DFT results

Within MACE-MPA-0 (machine-learned potential), Ag7As4Mn [#111] (remark: without LO-TO splitting) is found to have a highest optical phonon frequency at Γ of 222 cm^-1.
CdCu2O4Si [#164] was studied in SevenNet-l3i5 (machine-learned potential) (remark: without LO-TO splitting), where its highest optical phonon frequency at Γ equals 723 cm^-1.
Within MACE-MPA-0 (machine-learned potential), SbScSeTe2 [#44] (remark: without LO-TO splitting) is found to have a highest optical phonon frequency at Γ of 187 cm^-1.
Within PBEsol, Sr2BiTaO6 [R-3] (+2% biaxial strain in the (0001) plane) (remark: without LO-TO splitting) is found to have a highest optical phonon frequency at Γ of 731 cm^-1.